| Crystal | Symmetry | Theory | V_solid at the calculated melting point Tm (ab initio MD) [A^3/atom] |
|---|---|---|---|
| Pt3TbZn2 | P6_3/mmc | ab initio molecular dynamics (r2SCAN, at a learned potential's melting point) | 17.71 |